{"formula": "Ni4O(PO4)2", "sg": "P21/c", "xc": "r²SCAN+U", "remark": "not an altermagnet", "transport spin polarization for the optimal current direction [%]": 0.00, "maximum altermagnetic spin splitting [eV]": 0.00, "average altermagnetic (AM) splitting of opposite-spin bands [eV]": 0.000}